Simulation summary

When a Ni4La3Ge2Si2(001) slab (I4/mmm) (spin-paired calculation) is calculated with r2SCAN+rVV10, the surface energy is 0.60 J/m^2.
We ran hybrid DFT (HSE06) on In2O5P (P-1) and found that its calculated smallest direct band-gap energy E_g,dir is 3.72 eV.